Ag2AlGaSe4 in Pc by r2SCANh -> computed E$_g$ 2.0 eV